DFT results

## H-terminated diamond(111) (one H per surface C atom), band of the bend of CH bonded to three C (mixed with the motion of the slab's own bonds; 8 modes per cell) at the reacting site after the step C-H* + Hf(NMe2)4 → C-Hf(NMe2)3* + HNMe2, 0.9 nm² cell
rev-vdW-DF2 results
remark: not checked against measurements; the product may have lower forms
IR intensity per cell with the field normal to the surface: 1.6 km/mol

## pristine Ir(111), band of the symmetric Mo-O stretch of O bonded to Ir and Mo (one mode per cell) at the reacting site before the step MoO2Cl* → MoO2* + Cl* (earlier: MoO2Cl2 dissociates at its bond to Cl), 1.0 nm² cell
r²SCAN+rVV10 results
remark: not checked against measurements
IR intensity per cell with the field normal to the surface: 1.0 km/mol

## pristine Rh(111), band of the scissor of CH2 bonded to C and Zn (one mode per cell) at the reacting site after the step ZnEt2 → ZnEt* + Et*, 1.0 nm² cell
DFT-PBEsol results
remark: not checked against measurements; the product may have lower forms
IR intensity per cell with the field normal to the surface: 0.1 km/mol

## hydroxylated monoclinic ZrO₂(001) slab carrying 7.5 bridging OH groups per square nanometer, band of the bend of OH bonded to two Zr (the 2nd highest in wavenumber of 4 such; one mode per cell) at the reacting site after the step O-H* + MoO2Cl2 → O-MoO2Cl* + HCl, 1.1 nm² cell
DFT-PBEsol results
remark: not checked against measurements; the product may have lower forms; rough, from few k-points
per-cell infrared absorption intensity summed over x and y in the surface plane: 140 km/mol

## otherwise hydrogen-covered silicon (110) face, band of the Si-H stretch of SiH bonded to three Si (2 modes per cell) beside the reacting site before the step Ge2H6(g) → GeH3* + GeH3* (at two bonded surface atoms (bare Ge and bare Ge)), 1.3 nm² cell
DFT-PBEsol results
remark: not checked against measurements
IR intensity per cell with the field normal to the surface: 16 km/mol

## α-cristobalite SiO2(101) with 4.9 single silanols per nm², band of the Si-O stretch of OH bonded to Si (mixed with the bend of OH bonded to Si; motion of the slab's own bonds; the higher in wavenumber of 2 such; 2 modes per cell) at the reacting site after the step O-H* + Hf(MeCp)2Me(OMe) → O-Hf(MeCp)2Me* + MeOH, 1.6 nm² cell
DFT-PBEsol results
remark: not checked against measurements; the product may have lower forms; rough, from few k-points
per-cell infrared absorption intensity summed over x and y in the surface plane: 140 km/mol

## bare Mo(110), band of the Mo-O stretch of O bonded to C and three Mo (the higher in wavenumber of 2 such; one mode per cell) at the reacting site before the step OMe* + H* → MeOH (earlier: MeOH dissociates at a bond to H), 1.1 nm² cell
DFT-PBEsol results
remark: not checked against measurements
IR intensity per cell with the field normal to the surface: 0.0 km/mol

## W(110), with half a layer of O in threefold hollows (2×1), band of the W-O stretch of O bonded to Hf and three W (the 3rd highest in wavenumber of 3 such; one mode per cell) at the reacting site after the step HfCl4 → HfCl3* + Cl*, 1.1 nm² cell
rev-vdW-DF2 results
remark: not checked against measurements; the product may have lower forms
IR intensity per cell with the field normal to the surface: 0.3 km/mol

## La₂O₃(0001) (hexagonal, hydroxylated, 10.0 OH/nm²), band of the Si-O stretch of O bonded to three La and Si (mixed with the symmetric La-O stretch of O bonded to three La and Si; one mode per cell) at the reacting site after the step O-H* + SiMe3(NMe2) → O-SiMe3* + HNMe2, 1.2 nm² cell
rev-vdW-DF2 results
remark: not checked against measurements; one of several forms of this termination; the product may have lower forms
IR intensity per cell with the field normal to the surface: 170 km/mol

## amorphous HfO₂ with 6.7 OH/nm², band of the Hf-O stretch of OH bonded to two Hf (the higher in wavenumber of 2 such; 2 modes per cell) at the reacting site after the step O-HfCl3* + H2O → O-HfCl2(OH)* + HCl (earlier: HfCl4 binds at O-H and loses Cl as HCl), 1.2 nm² cell
rev-vdW-DF2 results
remark: not checked against measurements; one small patch, and a learned potential made the glass; the product may have lower forms; less sure, as it couples to atoms that were held
IR intensity per cell with the field normal to the surface: 20 km/mol

## clean β-Si₃N₄(0001) surface, band of the C-C stretch of CH3 bonded to C (mixed with the rock of CH3 bonded to C; the highest in wavenumber of 3 such; 4 modes per cell) at the reacting site after the step Hf(NEtMe)4 → Hf(NEtMe)3* + NEtMe*, 1.5 nm² cell
rev-vdW-DF2 results
remark: not checked against measurements; the product may have lower forms
IR intensity per cell with the field normal to the surface: 3.0 km/mol

## hydroxylated α-Al₂O₃(0001) (15.3 bridging OH/nm²), band of the bend of OH bonded to two Al (mixed with the Al-O stretch of OH bonded to two Al; the 3rd highest in wavenumber of 3 such; one mode per cell) at the reacting site after the step Ru(chd)(CO)3 → Ru(chd)(CO)2* + CO (chd = 1,3-cyclohexadiene), 1.4 nm² cell
DFT-PBEsol results
remark: not checked against measurements; the product may have lower forms; less sure, as it couples to atoms that were held
IR intensity per cell with the field normal to the surface: 11 km/mol